Computed values

Within transition-state theory on r2SCAN+rVV10, the reaction HfCl4 → HfCl3* + Cl* at a full inhibitor layer of diethyl disulfide (bound by Et2S2 → 2 C2H5S*; 2.7 per nm²), less one molecule per cell, on clean W(110) surface (A = 1.48 nm², P = 10 Pa) (remark: not checked against measurements; from a constrained structure, not a true saddle; the inhibitors move aside, over an unknown barrier; the rate leaves out the wait in a deeper state, so may be far too fast; the top may be a constrained point on the way into the layer; with estimated vibrations) is found to have a log10 of the site-normalized net reaction rate in s⁻¹ at 150 °C, with competing channels neglected of 4.1, a log10 of the site-normalized net reaction rate in s⁻¹ at 250 °C, with competing channels neglected of 4.0 and a log10 of the site-normalized net reaction rate in s⁻¹ at 350 °C, with competing channels neglected of 3.6. Within r2SCAN+rVV10, the reaction Li(NMe2)* → Li vacancy + Li(NMe2)(g) at a top Li atom (originally bonded to 5 F) on (100) LiF (1.18 nm² supercell) (remark: not checked against measurements) is found to have a desorption energy of the etching product of 2.90 eV. Within DFT-PBEsol, wurtzite AlN with Gd on 8.33% of the cation sites ((0001) film at -1% biaxial strain, one quasi-random Al44Gd4N48 cell, single domain) (remark: not checked against measurements) is found to have an e33 piezoelectric coefficient of 1.50 C/m², an e31 piezoelectric coefficient of -0.71 C/m², an e15 piezoelectric coefficient of -0.44 C/m² and an effective piezoelectric stress coefficient e31,f of a clamped film of -1.24 C/m². gaseous Zr(OiPr)⁻ (triplet, anion of: isopropoxozirconium) was studied in r2SCAN-D4//ωB97X-D3(BJ) (remark: the singlet is spin-contaminated, so the true gap is probably about twice this), where its relative electronic energy of the singlet (triplet = 0) equals 0.14 eV. Within DFT-r2SCAN, O_i in a melt-quenched a-InGaZnO4 model, dT/dt = -3 K/ps during the quench (charge -1, with O bonded to Zn at 1.98 Å, In at 2.15 Å, In at 2.20 Å, Ga at 2.29 Å) (remark: a learned potential made the glass) is found to have a Bader charge of that O of -1.08 e. Within RPBE, ruthenium aluminide (space group Pm-3m, cubic) (under (110)[1-10] shear, all other stress components relaxed) (remark: not checked against measurements) is found to have a γ_eng at τ_peak of 22.5 %. B on Si's site in C54 TiSi2 (space group Fddd) was studied in RPBE (remark: not checked against measurements), where its V_rel equals -6.2 Å³, its slope of the defect formation energy versus biaxial strain in the (001) plane (tensile positive) equals 69 meV/% and its slope of defect formation energy vs. axial tensile strain, uniaxial stress in the [100] direction equals 25 meV/%. Within CCSD(T)//ωB97X-D3(BJ), gaseous Nb(NH2)2 (name: diamidoniobium) (remark: not checked against measurements; spin-contaminated) is found to have an EA (vertical) of 0.43 eV, an EA (adiabatic) of 0.54 eV and a vertical electron detachment energy of the anion of 0.51 eV. Within transition-state theory on rev-vdW-DF2//r2SCAN+rVV10, the reaction IMe → C5H7N2* + H* (by C-H scission; IMe = 1,3-dimethylimidazol-2-ylidene) on bare Mo(110) (1.12 nm² cell, gas at 10 Pa) (remark: this method missed its lab check on sticking probabilities; assumes that the H is carried off) is found to have a log10 of the site-normalized net reaction rate in s⁻¹ at 150 °C, with competing channels neglected of 3.5, a log10 of the site-normalized net reaction rate in s⁻¹ at 250 °C, with competing channels neglected of 4.3, a log10 of the site-normalized net reaction rate in s⁻¹ at 350 °C, with competing channels neglected of 4.3 and a log10 of the site-normalized net reaction rate in s⁻¹ at 450 °C, with competing channels neglected of 4.3. a parallel two-layer stack of HfS2 on ZrS2 during interlayer slip from the AbC AbC state to the AbC BcA state (stacking written from the bottom layer up, anion sites capitalized, lattice mismatch fully accommodated by strain) was studied in optB86b-vdW (remark: not checked against measurements; sensitive to the choice of valence shells), where its interlayer binding energy (in AbC AbC stacking) equals 22.05 meV/Å², its sliding barrier (out of AbC AbC stacking) equals 29.39 meV per unit cell, its sliding barrier per area (out of AbC AbC stacking) equals 2.572 meV/Å², its sliding barrier (out of AbC BcA stacking) equals 2.80 meV per unit cell and its peak interlayer shear stress (out of AbC AbC stacking) equals 479 MPa. Within r2SCAN-D4//ωB97X-D3(BJ), the gas-phase dissociation GeH2(py) → GeH2 + pyridine (py: pyridine) (remark: not checked against measurements) is found to have an energy required to break the bond at T = 0 K of 1.18 eV. Within DD-PBE0, the O-site F dopant in amorphous InGaZnO (In/Ga/Zn = 2/3/1) (in place of an O atom that was bonded to Ga at 1.86 and 2.06 Å and In at 2.20 and 2.23 Å, Fermi level at the bottom of the conduction band, with 1/2 F2 and 1/2 O2 as references) (remark: a learned potential made the glass; not checked against measurements; one site in one model) is found to have a charged-state formation energy (q = +1) of 0.49 eV. The band of the bend of SiH bonded to Cl and two Ge (the higher in wavenumber of 2 such; one mode per cell) at the reacting site before the step Cl* + H* → HCl(g) (with both atoms from the first of two neighbouring top atoms that aren't dimerised (SiH-Cl and SiH-H); each site atom also has an outer H) on otherwise H-covered Ge(001)-2×1, with its top layer of Si (2.6 nm² cell) was studied in DFT-PBEsol, where its harmonic normal-mode frequency equals 710 1/cm. the reaction C2H4* → CH2CH* + H* on Si-terminated PtSi(011) (axes b < a < c) was studied in optB88-vdW//rev-vdW-DF2 (remark: the same calculation in rev-vdW-DF2 missed its lab check), where its activation energy from the adsorbed reactant equals 1.72 eV and its apparent activation energy relative to the gas-phase reactant equals -0.05 eV. Within DFT-HSE06, interstitial H in amorphous In-Ga-Zn-O with an In:Ga:Zn atomic ratio of 5:1:6 (remark: a learned potential made the glass; not checked against measurements; the RPA puts such levels lower in energy; some of its traps are shallow in r2SCAN, and may ionise in a larger cell) is found to have a sample-to-sample standard deviation of the ε(+1/-1) charge transition level, each charge state at its most stable site of 0.12 eV. Within ωB97M-V/C-PCM//B3LYP-D4, HF-mediated Si–N bond scission in the SiCN model cluster Si(OH)3-NHSi(CH3)3 in water (with 3 extra explicit water molecules and 1 M etchant, via an associative route) (remark: this method missed its lab check; the change with temperature is unreliable; ωB97M-V's Si-N barriers are far below those from measured etch rates) is found to have a log10 of the reaction rate per bond in 1/s from the Eyring equation at 80 °C with 1 M etchant of 7.3. Within DFT-r2SCAN, MoAl5 (space group P6_322, hexagonal) (r2SCAN-relaxed structure) is found to have a ballistic-limit conductance per cross-sectional area, current crossing the (0001) plane of 0.278 ×10¹⁵ S/m², a ballistic-limit conductance per cross-sectional area, current crossing the (10-10) plane of 0.307 ×10¹⁵ S/m², a ballistic-limit conductance per cross-sectional area, current crossing the (11-20) plane of 0.312 ×10¹⁵ S/m² and a ballistic-limit conductance per cross-sectional area, current crossing the (10-11) plane of 0.295 ×10¹⁵ S/m². Within TASK, interstitial H near the interface of nitrided SiO2 on 4H-SiC(11-20) (1.5 Å into the amorphous SiO2 from interface 2, bonded to 1 N at charge +1, bonded to 1 Si at charge -1) (remark: one site in one model; one charge is only metastable; the defect moves or rebonds away from this site; its depth differs with its charge; the same calculation in HSE06 missed its lab check) is found to have an ε(+1/0) − E_VBM, 4H-SiC of 3.09 eV. Within PBEsol on HSE06 geometries, interstitial P (P_i) in ZB indium phosphide (charge 0, spin 1/2, about Cs symmetry, nucleus: P with 4 In at 2.53 to 2.56 Å, 4.93 Å from the atom with the most spin, mean of 2 alike) is found to have an atomic spin population (Voronoi partitioning) of 0.031 electrons. Within r2SCAN + Boltzmann transport with a constant mean free path, BaCu2As2 (space group I4/mmm, tetragonal) (r2SCAN-relaxed structure) (remark: this method missed its lab check) is found to have a n_H(295 K) from the magnitude of the mean Hall coefficient of 5.79 ×10²² cm⁻³ and a Hall mobility μ_H at 295 K per nanometer of mean free path of 0.709 cm²/(V s). oxygen vacancy with incorporated fluorine near the interface between amorphous SiO2 and the amorphous InGaZnO4 beneath it (at a depth of 3.1 Å in amorphous InGaZnO4 from interface 2) was studied in DFT-r2SCAN (remark: one site in one model; not checked against measurements), where its binding energy E_b referenced to an isolated F atom, positive for a bound state, with the defect charge unchanged at +1 equals 5.75 eV and its fluorine binding energy (positive when bound, relative to the free atom) for E_F at the bottom of the conduction band of amorphous InGaZnO4 equals 5.66 eV. Within transition-state theory on r2SCAN+rVV10, one H2 molecule in hydrogenated a-SiC containing 42 atom % H (Si40C44H60 supercell) (at the bottleneck of one simulation cell, in a ring of 11 Si and 11 C, centered 1.59 Å from the nearest atom of the unperturbed glass, shortest contact H–H 1.66 Å) (remark: not checked against measurements; the glass is a bond-switching model; uncertain by an order of magnitude or more; a real film may be far more permeable) is found to have a log10 of that cell's dilute-gas permeability in mol/(m s Pa) at 25 °C of -27.6, a log10 of that cell's dilute-gas permeability in mol/(m s Pa) at 200 °C of -22.2 and a log10 of that cell's dilute-gas permeability in mol/(m s Pa) at 400 °C of -19.5. a freestanding polar orthorhombic (Pmn2_1) HfO2 (010) slab with 5 cation layers (indexing cell: 3.4 × 5.1 × 3.8 Å, adsorbates: none) was studied in LDA on r2SCAN+rVV10 geometries (remark: not checked against measurements), where its surface energy σ (mean of both faces) equals 1.8 J m-2, its energy measured from that of the bulk P21/c monoclinic structure equals 687.8 meV per cation, its ΔE_bulk of the parent phase relative to the m-phase (P21/c) equals 101.0 meV per cation and its absolute value of the vacuum-level discontinuity across the film equals 0.58 eV. The reaction RuO4 → RuO3* + O* at a full inhibitor layer of trimethoxy(propyl)silane (bound by Si(nPr)(OMe)3 → SiC5H13O2* + CH3O*; 1.7 per nm²) on pristine TiN(100) (surface cell area 1.78 nm²) was studied in r2SCAN+rVV10 (remark: an unconfirmed saddle; other bonds change too), where its Bader partial charge on the reacting Ti atom in the transition-state structure equals 1.89 e, its Bader partial charge on the reacting Ru atom in the transition-state structure equals 0.81 e and its Bader partial charge on the reacting O atom in the transition-state structure equals -1.55 e. Within LAK on r2SCAN geometries, heavily doped Ge (Fd-3m) with As substituting for 1.56% of the host atoms (6.8×10²⁰ cm⁻³) (periodically doped with neutral impurities, r2SCAN cell parameters from before doping, excluding SOC, CB edge read at the L point) (remark: the same calculation in HSE06 missed its lab check) is found to have a theoretical electron-induced band gap change in the pristine host (jellium model, equal carrier density) of -0.007 eV. Within r2SCAN+rVV10, the reaction Ta-N + H2O → Ta-OH + H-N of one molecule with one Ta-N bond in amorphous Ta3N5 (at one 2.06 Å bond picked for a low transition state, with the attacked Ta bonded to 6 N, and the leaving N to 3 Ta at angles of 103° and 119° to the bond) (remark: a learned potential made the glass; the attacked bond doesn't fully break) is found to have a theoretical HOMO–LUMO gap of the transition-state cell at Γ of 1.67 eV and a theoretical E_g (supercell, Γ, product state) of 1.67 eV. W-doped In2O3 (Ia-3, 6.25% of In sites substituted, 1.9×10²¹ cm⁻³) (dopants: neutral and periodic, site neighbors: 6 O, lattice: undoped r2SCAN, site symmetry: 2, SOC: off) was studied in TASK on r2SCAN geometries (remark: the same calculation in HSE06 missed its lab check; another form is close in energy, and other methods may prefer it), where its optical band gap widening of the undoped host with the same number of electrons in the rigid-band model equals 1.623 eV, its electron optical mass (pristine host, rigid-band model, same carrier concentration) equals 0.461 m₀ and its unscreened ħω_p (undoped host, rigid bands, same electron concentration) equals 2.39 eV. Within B2GP-PLYP-D3(BJ)//ωB97X-D3(BJ), the gas-phase dissociative electron attachment e⁻ + FeBr2(CO) → FeBr(CO) + Br⁻ (remark: not checked against measurements) is found to have an E_th (thermochemical, 0 K) of -0.56 eV. *AlH2 → *AlH + *H on Al3Ta(110) (Al-terminated) was studied in rev-vdW-DF2 (remark: this method puts whole depositions too far uphill), where its reaction energy relative to isolated adsorbed species, without coadsorbate interactions equals 0.62 eV. Within PBEsol ΔSCF on r2SCAN+rVV10 geometries, a surface O atom (bonded to 2 Si; 2.8 Å below the adsorbate-free surface's top heavy atom) beside reacted hexafluorobutadiene (split into C5H3F5 (with CH3 from the slab, with no bond to the surface) and F (on Si)) on amorphous SiO2 with 4.1 Si-CH3 groups/nm² (surface coverage 0.69 nm⁻²) (remark: its lab check passed, but had no case like this; one small patch, and a learned potential made the glass; other products may be lower) is found to have an O 1s binding energy (referenced to the vacuum level of the adsorbate-free surface, calibrated to one measured line) of 537.42 eV and a XPS chemical shift of O 1s from the substrate component of 0.11 eV. Within rev-vdW-DF2, CH2C* dissociation into CH2* and C* on the Al/Ir-terminated IrAl(110) surface (remark: not checked against measurements) is found to have a reaction energy relative to isolated adsorbed species, without coadsorbate interactions of 1.11 eV. InCl3 adsorbed on fluorinated α-Al2O3(0001), with 15.3 bridging F per nm² (coverage 0.73 per nm², intact) was studied in HSE06-D3//r2SCAN+rVV10 (remark: not checked against measurements; counts from the monomer, though the vapour can be largely dimers), where its adsorption energy, negative when adsorption is favourable equals -0.61 eV.